In the lab, Li2CO3 (C2/c) shows a formation enthalpy of -289.7 kcal/mol (298 K).
Q: What does PBE0 give for Li2CO3 (space group C2221)?
A: The formation enthalpy is -1.97 eV atom⁻¹.

Q: What does r²SCAN give for PdAu₂Bi₃ (space group P6₃/mcm, #193)?
A: The B0 is 87 GPa.

Q: What does r²SCAN give for TiRu₃Sn₂ (space group P3̄m1, #164)?
A: The net magnetic moment μ is 0.00 μ_B/atom.

Q: What does r²SCAN+U+rVV10 give for RbFeCl₃ (space group C2/c, #15)?
A: The calculated direct band gap is 2.78 eV.

Q: What does r²SCAN give for TiVO(PO₄) (space group C2/c, #15)?
A: The calculated band-gap energy is 0.69 eV.

Q: What does r²SCAN+rVV10 give for ordered RaTe₀.₈Se₀.₂ (space group I4/m, #87)?
A: The formation enthalpy is -2.03 eV atom⁻¹.

Q: What does GGA-PBE give for HoFe₄Ge₂ (space group Pnnm, #58)?
A: The volumetric mass density is 8.76 g/cc, the signed distance to the hull of all other phases (positive above) is 1 meV per atom and the DOS(EF) is 0.77 per eV per atom.

Q: What does r²SCAN+rVV10 give for SrSnS₂ (space group P2₁/c, #14)?
A: The volumetric mass density is 4.32 g/cc, the signed distance to the hull of all other phases (positive above) is -7 meV per atom and the cohesive energy is 4.40 eV atom⁻¹.